DFT results

With LAK, we obtain for orthorhombic barium metatitanate (remark: doubtful: it includes the strain energy of another functional's geometry) a relative energy vs. the C2221 polymorph of 3.51 meV atom⁻¹.
With PBEsol, we obtain for HfTi3Si4 in Pmn21 (remark: doubtful: the average over energy may be far from the value at the Fermi level itself, and can even change the other way) an electronic DOS in a window of about ±0.4 eV centered on the Fermi energy of 0.358 states/eV per atom.
Calculations on HfGeZr2S8 in P-42m with PBE0@PBE yield a calculated band gap of 2.51 eV.
Calculations on germanium(IV) oxide in Pccn with RPBE (remark: doubtful: it includes the strain energy of another functional's geometry) yield a ΔE_f of -1.44 eV/atom. Experimentally, GeO2 (quartz type, P3121) has a formation enthalpy of -131.7 kcal/mol.
Calculations on PtPdSi2 in Pmn21 (-4.5% uniaxial strain along [100]) with r2SCAN yield a longest Pd–neighbour distance in the first coordination sphere of 2.934 angstrom and an average strain perpendicular to the loading direction of 1.762 %.
Calculations on MgZnSSe in R3m (on the lattice of CdZnSSe) with PBE (remark: doubtful; without LO-TO splitting) yield a maximum zone-center phonon frequency (no LO-TO splitting) of 300 1/cm.
Calculations on Sc2InAlN4 in C2/m (+2.4% uniaxial strain along [100]) with PBEsol yield a strain-induced change in total energy of 6.792 meV atom⁻¹ and a uniaxial stress (tension positive) of 8.243 GPa.
Calculations on NiAs-type beryllium telluride with PBE yield an average volume per atom of 19.7 Å3/atom.
With rSCAN, we obtain for cubic LaCoO3 in Pm-3m (at 3 GPa) a highest spin magnetic moment among all atomic sites of 0.000 μ_B.
With PBEsol, we obtain for ScCoH2 in Pmmm an average volume per atom of 9.0 Å3/atom.
With PBE, we obtain for silicon(IV) oxide in P6322 (-1.5% biaxial strain in the (11-20) plane) (remark: doubtful: the cell may not be fully relaxed) a length of lattice vector a of 5.047 angstrom, a ρ_calc of 2.109 g cm⁻³, a mean NN distance of 1.613 angstrom, a d_min(Si–first shell) of 1.604 angstrom, a longest Si–neighbour distance in the first coordination sphere of 1.624 angstrom and a strain component in the direction normal to (11-20) of 0.291 %. Experiment gives unstrained SiO2 (phase not stated) a density of 2.65 g/cm³ (crystalline). Experiment gives unstrained SiO2 (β-tridymite (intermediate), P6322) a = 5.01 Å.
With MACE-MPA-0+D3(BJ) (machine-learned potential), we obtain for WMoSe4 in Pmmn (-0.5% uniaxial strain along [010]) (remark: without LO-TO splitting) a maximum zone-center phonon frequency (no LO-TO splitting) of 321 1/cm.